[HSE06] anatase titanium dioxide (space group I4₁/amd), Ti-site Bi, most stable geometry for each charge state (remark: an unsure charge correction; not checked against measurements): E_f(strained) − E_f(unstrained) for q = +1 at E_F = E_VBM, hydrostatic ΔV/V_0 = +1.5% = -223 meV, change in defect formation energy at +2% biaxial strain in the (001) plane for charge state +1, with the Fermi level at the VBM = -194 meV, strain-induced shift in formation energy for charge state q = +1 with E_F at the valence band maximum, uniaxial stress along [100], ε = +1% = -35 meV